DFT results

Task: estimate the rev-vdW-DF2 result for the Ir(cyclo[CCHCHCHCH])(C₂H₄)₂ surface species on (111)-oriented iridium.
Answer: shortest bond from adsorbate Ir to surface Ir 2.58 Å, shortest bond from adsorbate C to surface Ir 2.13 Å, longest Ir-C bond length within the adsorbate 2.21 Å and longest C-C bond length within the adsorbate 1.50 Å